First-principles data

CaMg5ZnCu [Imm2] / r²SCAN / mean distance from Zn to its 7 nearest neighbours: 2.809 Å